Simulation summary

Compound	Space group	System	Method	Remark	Interaction energy of the pair (negative for attraction) [eV]
Ba₅SrZn₆Ga₂	P1, #1	distant pair	HISS	doubtful: it includes the strain energy of another functional's geometry	0.050